Simulation summary

With optB88-vdW//rev-vdW-DF2, we obtain for RhCl(CO)2* → RhCl(CO)* + CO* on Rh(211) with 7.5 CO/nm² preadsorbed (supercell area of 1.07 nm²) (remark: the same calculation in rev-vdW-DF2 missed its lab check on clean surfaces' barriers; the saddle has no imaginary mode on a rigid slab; any barrier to entering the layer is left out; the saddle is mainly another motion than the bond's breaking) an energy of the transition state relative to the gas-phase reactant of -3.22 eV.

With rev-vdW-DF2, we obtain for an ordered monolayer of the phosphonic acid C18H39O3P (R-PO(OH)2 → RPO3H* + H*, R = octadecyl, H* on a surface anion) on bare tetragonal SrTiO3(001), TiO2-ended (3.3 molecules per nm², 1 per cell) (remark: this kind of calculation missed its lab check; such changes were mostly too negative) a change in work function on coating (the step in the vacuum level, with no band bending) of -0.89 eV.

Calculations on the SiH$_{3}$Cl* → SiH$_{3}$* + Cl* step on Co/Si-terminated CoSi(100) carrying 1.3 preadsorbed N,N'-diisopropylacetamidinate (iPr-amd) ligands per nm² (1.56 nm² cell, iPr-amd: N,N'-diisopropylacetamidinate) with optB88-vdW//rev-vdW-DF2 (remark: the same calculation in rev-vdW-DF2 missed its lab check on clean surfaces' barriers; the barrier may be too high, as the path starts above the reactants' lowest state; the clean surface's value is doubtful; the clean surface's cell may differ in width) yield an energy of the transition state less that on the clean surface, both relative to the gas of 0.11 eV.

Calculations on an adsorbed bismuth cluster of 4 atoms on the clean W-terminated WC(0001) surface (lowest flat-lying form) with r²SCAN+rVV10 yield a shortest Bi-Bi distance within the cluster of 3.58 Å, a shortest distance to a surface W atom of 2.82 Å, a net Bader charge on the cluster of -0.78 e, a net Hirshfeld spin moment on the cluster of 0.0 μB and an adhesion energy against the free cluster frozen in this shape (positive if bound) of 14.49 eV.